{"compound": "ilmenite-type CuVO3", "space_group": "R-3", "system": "neutral O vacancy", "method": "r2SCAN+rVV10 with the RPA's correction", "energy of a vacancy of O with the RPA's correction [eV]": 3.88}
{"compound": "Pd5InSe2", "space_group": "I4/mmm", "method": "r²SCAN", "shear modulus [GPa]": 21, "Young's modulus [GPa]": 54}
{"compound": "Dy2NiIr", "space_group": "P21/m", "method": "r²SCAN", "bulk modulus [GPa]": 99}
{"compound": "LiBiMgO4", "space_group": "Imma, No. 74", "method": "r²SCAN", "shear modulus [GPa]": 49, "Young's modulus [GPa]": 126}
{"compound": "LaPt2Si2", "space_group": "P4/nmm, No. 129", "system": "(100) facet", "method": "r2SCAN+rVV10", "surface energy [J/m²]": 1.5}
{"compound": "Dy3Ni4Si4", "space_group": "Immm, No. 71", "method": "r²SCAN", "shear modulus [GPa]": 56, "Young's modulus [GPa]": 146}
{"compound": "NaSH (sodium bisulfide)", "space_group": "P21/m, No. 11", "system": "(110) facet", "method": "r2SCAN+rVV10", "surface energy [J/m²]": 0.2}
{"compound": "CsSiTe3", "space_group": "Cc, No. 9", "method": "r²SCAN", "calculated band gap [eV]": 1.5}